DFT results

KBaP7 (P21/m) by r2SCAN+rVV10 => volume 28.3 Å³ per atom